DFT results

* La4Sr2BaO9 (space group R3): r²SCAN ΔE_mix vs. R3 Ba3La4O9 and R3 Sr3La4O9 -2.221 meV per atom